formula	symmetry	case	functional	result
Hf4CN	Cmmm	-	HSE	θ$_D$ from elastic constants 396.3 K
ordered Ga$_{0.5}$Al$_{0.5}$As$_{0.5}$Sb$_{0.5}$	P3m1, no. 156	-3.6% biaxial strain parallel to (0001)	r2SCAN+D4	volume per atom 24.1 Å^3/atom